According to r2SCAN+rVV10, EuMg2Sb2 [P-3m1] has a bulk modulus of 44 GPa.

At the r²SCAN level, RaPa2O6 [P-3m1] shows a volume of 15.3 A^3/atom.

According to r²SCAN, ScHfCuZn [P4/nmm] has a formation enthalpy of -0.23 eV/atom.

According to r²SCAN, Be(BF4)2 [I-42d] has a calculated energy gap of 9.43 eV.

At the HSE level, Ag3F8 [P-1] shows a calculated direct band gap of 2.54 eV and a calculated density of 4.61 g/cm3.

At the r2SCAN+rVV10 level, LiBaInSb2 [I-4m2] shows a calculated density of 5.61 g/cm3, an E_compound − E_competing phases of -24 meV atom⁻¹ and a cohesion energy of 3.25 eV/atom.

At the GGA-PBE level, zircon-type TiSiO4 (spin-unpolarized) shows a calculated density of 3.90 g/cm3 and a cohesion energy of 6.49 eV/atom.

According to HSE, LiGaSi2N4 [Cmc21] has a calculated direct band gap of 5.07 eV and a calculated density of 4.01 g/cm3.

According to r²SCAN, HfZrTi4 [P6mm] (remark: the magnetic order is undecided) has a largest site-resolved magnetic moment of 0.70 Bohr magnetons, a saturation magnetisation μ_0M_s of 0.04 T and an abs(P(E_F)) of 7 %.

At the r²SCAN level, NpVB4 [Cmmm] shows a largest site-resolved magnetic moment of 2.95 Bohr magnetons, a saturation magnetisation μ_0M_s of 0.55 T, an abs(P(E_F)) of 72 % and a magnetic energy difference ΔE = E_other − E_FM (lowest-energy other order) of 8 meV per magnetic atom.

At the r²SCAN level, CdFe2Se4 [I-4] shows a net magnetization of 0.00 μ_B/atom.

According to r²SCAN, WRe2C [P-6m2] has a bulk modulus of 378 GPa.

At the HSE level, Cr2O3F [Amm2] shows a volume of 9.9 A^3/atom.

According to r2SCAN+rVV10, Be3O(P2O7) [R3m] has a volume of 12.0 A^3/atom.

According to r²SCAN, Si5O(PO4)6 [R-3] has a formation enthalpy of -2.60 eV/atom.

According to r²SCAN, antiperovskite Mg3AsN has a net magnetization of 0.00 μ_B/atom.

At the r²SCAN level, Lu12Ni2Sn3 [I4/mmm] shows a volume of 25.2 A^3/atom.

According to r2SCAN+rVV10, PBrCl8 [Cm] has a calculated density of 2.38 g/cm3, an E_compound − E_competing phases of 73 meV atom⁻¹ and a cohesion energy of 2.06 eV/atom.

At the r²SCAN level, Fe2Ga2S5 [R-3m] shows a net magnetization of 0.00 μ_B/atom.

According to r²SCAN, elpasolite Rb2KScF6 [Fm-3m] has a r2SCAN high-frequency relative permittivity of 2.05.

According to r2SCAN+U, FeThI5Br [P1] has a calculated density of 4.48 g/cm3 and an E_compound − E_competing phases of 29 meV atom⁻¹.

According to r²SCAN, Ni3Pd3BAs2 [P-62m] has a volume of 12.6 A^3/atom.

According to HSE, BaCaAl4O8 [Imm2] has a net magnetization of 0.00 μ_B/atom.

According to r2SCAN+rVV10, Pb4O(BO3)(PO4) [P21/c] has a formation enthalpy of -1.93 eV/atom.